At the DFT (r2SCAN) level, V_O–2F complex near the interface of m-HfO2(001) on a-SiO2 (d = 1.5 Å from interface 1 into m-HfO2) (remark: one site in one model; not checked against measurements) shows an Eb relative to 2 free F atoms (positive if bound), at fixed charge q = 0 of 12.85 eV, an Eb relative to 2 free F atoms (positive if bound), at fixed charge q = -1 of 12.63 eV and a binding energy (positive if bound) relative to 2 free F atoms (Fermi level at the CBM of monoclinic HfO2) of 12.85 eV.